Simulation summary

| formula | space group | system | theory | result |
|---|---|---|---|---|
| WFeRuIr | Pmmm | - | r2SCAN | abs(CQ) for Ru 53.7 MHz; highest nuclear quadrupole resonance frequency of ruthenium 16.0 MHz |
| chalcopyrite BeSiN2 | - | - | r2SCAN | zz component of the Be electric-field-gradient tensor in its principal axis system 0.018 ×10²¹ V/m²; EFG asymmetry parameter η at the Be site 0.00; abs(CQ) for Be 0.023 MHz; highest nuclear quadrupole resonance frequency of beryllium 0.012 MHz; zz component of the Si electric-field-gradient tensor in its principal axis system -0.47 ×10²¹ V/m²; EFG asymmetry parameter η at the Si site 0.00 |
| K2CePa2Se6 | C2/m | - | r²SCAN+rVV10 | distance between the nearest protactinium and selenium atoms 2.90 angstrom; distance between the nearest cerium and selenium atoms 2.99 angstrom; distance between the nearest potassium and selenium atoms 3.29 angstrom |
| Mg3PdPt2In3 | P-62m | - | r2SCAN | ħω_p (intraband, unscreened) 5.58 eV; unscreened plasma energy (minimum over polarisation directions) 5.08 eV; lowest volume plasmon energy Ep 12.49 eV; plasmonic quality factor −ε1/ε2 at 633 nm 1.0; solar absorptance at zero transmittance 27 %; luminous transmittance T_lum for a 10 nm thin film 30 % |
| IrZnGe | P4/nmm | - | r2SCAN | 5d-projected electron count per Ir site in the occupied bands 8.2; mean energy of the filled iridium 5d states measured from the Fermi level -3.48 eV; 3d-projected electron count per Zn site in the occupied bands 10; mean energy of the filled zinc 3d states measured from the Fermi level -7.57 eV; 4s-projected electron count per Ge site in the occupied bands 1.6; mean energy of the filled germanium 4s states measured from the Fermi level -9.25 eV |
| CuAsBrCl6 | P1 | - | r²SCAN+U+rVV10 | volume 27.8 Å3/atom |
| Sc2Rh2Zn | C2/c | - | r2SCAN | 3d-projected local density of states at the Fermi level per eV per scandium atom 0.58; 4d-projected local density of states at the Fermi level per eV per rhodium atom 0.34; 3d-projected local density of states at the Fermi level per eV per zinc atom 0.016 |
| Gd2Co7B3 | P6/mmm | 155Gd Mössbauer spectrum | r2SCAN | average Mössbauer isomer shift (IS) referenced to a source in a matrix of SmPd3 0.20 mm/s |
| Gd2RuB6 | Pbam | - | r2SCAN | net spin moment 1.56 μB/atom |
| Na3PbIn3O8 | R-3m | - | r2SCAN | formation energy from the elements -1.68 eV per atom |
| TlBiF6 | P-31c | - | r2SCAN | energy above the convex hull 77 meV per atom; atomisation energy per atom 3.45 eV per atom; crystal density 6.34 g cm⁻³; energy of formation including the spin-orbit interaction -2.147 eV per atom |
| LaMg4Ni2 | Cmmm | - | r2SCAN | unscreened plasma frequency 4.64 eV; square root of the mean-square Fermi velocity 5.31 ×10⁵ m/s; electrical resistivity times electron MFP 12.8 ×10⁻¹⁶ Ω m²; lowest free-carrier plasma energy 4.25 eV; plasma frequency along the direction where it is highest 4.97 eV; resistivity–mean free path product along the best axis 11.5 ×10⁻¹⁶ Ω m² |
| Bi2Sb3 | Cm | - | r²SCAN+rVV10 | density of electronic states at εF 0.029 per eV per atom |
| KLiTlBr3 | P21/m | - | r²SCAN+rVV10 | electron effective mass in a direction tilted 4 degrees from the perpendicular to the ab plane 0.57 m0; b-axis electron effective mass 1.0 m0; me* (4° from [100]) 5.4 m0 |
| Cs4AgI2Cl | P2/m | - | r²SCAN+rVV10 | formation energy from the elements -1.38 eV per atom |
| AgFe2Br8 | C2/m | - | r²SCAN+U+rVV10 | energy above the convex hull 65 meV per atom; crystal density 4.29 g cm⁻³ |